Simulation summary

compound; case; theory; remark; initial-state O 1s core-level binding energy shift relative to the O average in the defect-free film [eV]; initial-state contribution to the O 1s binding energy shift, referenced to the same atom with no defect present [eV]
InGaZnO4 in the amorphous phase; "O atom (bonded to 1 In and 2 Ga; 3.40 Å from the defect) at interstitial H (charge +1; as a hydroxyl; nearest metals Ga at 2.4 Å, Ga at 2.7 Å, Zn at 2.7 Å, Ga at 2.8 Å and Ga at 3.2 Å)"; r2SCAN meta-GGA; "not checked against measurements; a learned potential made the glass; includes a lasting rearrangement of the glass; without the cell's charged background, about 0.2 eV higher per unit of positive charge; with the core hole its sign may differ"; 0.15; -0.39
amorphous 2:1:1 indium-gallium-zinc oxide; "O atom (bonded to 2 Ga and 2 Zn; 2.91 Å from the defect) at an O vacancy holding one H (charge +1; as H on metal; the missing O was bonded to 2 In and 2 Zn; nearest metals Zn at 1.8 Å, Zn at 2.0 Å, In at 2.3 Å, In at 2.6 Å and Ga at 3.4 Å)"; r2SCAN meta-GGA; "not checked against measurements; a learned potential made the glass; without the cell's charged background, about 0.2 eV higher per unit of positive charge; with the core hole its sign may differ"; 0.55; 0.09
a-InZnO (In:Zn = 1:2); "O atom (bonded to 4 Zn; 3.41 Å from the defect) at interstitial H (charge +1; as a hydroxyl; nearest metals Zn at 2.4 Å, Zn at 2.6 Å, Zn at 2.6 Å, In at 2.7 Å and In at 2.8 Å)"; r2SCAN meta-GGA; "not checked against measurements; a learned potential made the glass; without the cell's charged background, about 0.2 eV higher per unit of positive charge; with the core hole its sign may differ"; 0.40; 0.22
amorphous 1:1:4 indium-gallium-zinc oxide; "O atom (bonded to 1 In, 1 Ga and 2 Zn; 3.65 Å from the defect) at an O vacancy (charge +2; the missing O was bonded to 1 In and 3 Zn; nearest metals Zn at 2.4 Å, Zn at 2.4 Å, Zn at 2.4 Å, In at 2.6 Å and Zn at 3.1 Å)"; r2SCAN meta-GGA; "not checked against measurements; a learned potential made the glass; includes a lasting rearrangement of the glass; without the cell's charged background, about 0.2 eV higher per unit of positive charge; with the core hole its sign may differ"; -0.22; 0.06
amorphous 1:4:1 indium-gallium-zinc oxide; "O atom (bonded to 4 Ga; 2.32 Å from the defect) at interstitial H (charge -1; as a hydroxyl; nearest metals Ga at 2.4 Å, Ga at 2.4 Å, Ga at 2.4 Å, Ga at 2.5 Å and Ga at 2.8 Å)"; r2SCAN meta-GGA; "not checked against measurements; a learned potential made the glass; it may ionize in a larger cell; metals trap two of the electrons, and in HSE06 such forms are almost never as stable as charge +1; without the cell's charged background, about 0.2 eV higher per unit of positive charge; with the core hole its sign may differ"; -0.71; -0.37
amorphous 1:1:2 indium-gallium-zinc oxide; "O atom (bonded to 2 In and 1 Zn; 3.21 Å from the defect) at an O vacancy holding one H (charge -1; as H on metal; the missing O was bonded to 1 In, 1 Ga and 2 Zn; nearest metals In at 1.7 Å, In at 2.1 Å, Zn at 2.2 Å, Ga at 2.7 Å and Zn at 3.2 Å)"; r2SCAN meta-GGA; "not checked against measurements; a learned potential made the glass; metals trap two of the electrons, and in HSE06 such forms are almost never as stable as charge +1; includes a lasting rearrangement of the glass; without the cell's charged background, about 0.2 eV higher per unit of positive charge; with the core hole its sign may differ"; -0.18; -0.17
amorphous 4:1:1 indium-gallium-zinc oxide; "O atom (bonded to 3 In; 3.60 Å from the defect) at an O vacancy (charge +2; the missing O was bonded to 3 In and 1 Zn; nearest metals In at 2.3 Å, In at 2.4 Å, In at 2.4 Å, Zn at 2.7 Å and Ga at 3.6 Å)"; r2SCAN meta-GGA; "not checked against measurements; a learned potential made the glass; includes a lasting rearrangement of the glass; without the cell's charged background, about 0.2 eV higher per unit of positive charge; with the core hole its sign may differ"; 0.10; 0.10
amorphous 5:1:6 indium-gallium-zinc oxide; "O atom (neighbours In at 2.14 Å (which has 5 O), In at 2.14 Å (5 O), In at 2.20 Å (5 O), Zn at 2.33 Å (4 O); 2.58 Å from the defect) at an O vacancy holding two H (charge 0; as two H on metals; the missing O was bonded to 3 In; nearest metals In at 2.0 Å, In at 2.4 Å, In at 2.5 Å, In at 2.6 Å and In at 3.1 Å)"; r2SCAN meta-GGA; "not checked against measurements; a learned potential made the glass; includes a lasting rearrangement of the glass; with the core hole its sign may differ"; 0.29; -0.46
In2O3 in the amorphous phase; "O atom (bonded to 4 In; 2.78 Å from the defect) at interstitial H (charge -1; as H on metal; nearest metals In at 1.9 Å, In at 1.9 Å, In at 2.6 Å, In at 2.6 Å and In at 3.8 Å)"; r2SCAN meta-GGA; "not checked against measurements; a learned potential made the glass; usually not the lowest form at this charge; without the cell's charged background, about 0.2 eV higher per unit of positive charge; with the core hole its sign may differ"; -0.01; -0.24
a-InGaO (In:Ga = 1:2); "O atom (bonded to 1 In and 2 Ga; 2.76 Å from the defect) at interstitial H (charge +1; as a hydroxyl; nearest metals Ga at 2.4 Å, In at 2.5 Å, Ga at 2.6 Å, In at 2.7 Å and Ga at 2.8 Å)"; r2SCAN meta-GGA; "not checked against measurements; a learned potential made the glass; without the cell's charged background, about 0.2 eV higher per unit of positive charge; with the core hole its sign may differ"; 0.27; 0.07
amorphous 10:1:1 indium-gallium-zinc oxide; "O atom (of a hydroxyl; neighbours Zn at 1.97 Å (which has 4 O), In at 2.28 Å (6 O), In at 2.45 Å (6 O); H at 0.992 Å; 0.99 Å from the defect) at interstitial H (charge -1; as a hydroxyl; nearest metals In at 2.6 Å, Zn at 2.6 Å, In at 2.7 Å, In at 2.8 Å and Zn at 2.9 Å)"; r2SCAN meta-GGA; "not checked against measurements; a learned potential made the glass; it may ionize in a larger cell; metals trap two of the electrons, and in HSE06 such forms are almost never as stable as charge +1; without the cell's charged background, about 0.2 eV higher per unit of positive charge; with the core hole its sign may differ"; 0.80; 0.48
a-InZnO (In:Zn = 1:1); "O atom (bonded to 3 In and 1 Zn; 3.45 Å from the defect) at an O vacancy holding one H (charge +1; as H on metal; the missing O was bonded to 2 In and 1 Zn; nearest metals In at 2.0 Å, Zn at 2.1 Å, In at 2.2 Å, In at 3.1 Å and Zn at 3.7 Å)"; r2SCAN meta-GGA; "not checked against measurements; a learned potential made the glass; without the cell's charged background, about 0.2 eV higher per unit of positive charge; with the core hole its sign may differ"; 0.59; 0.00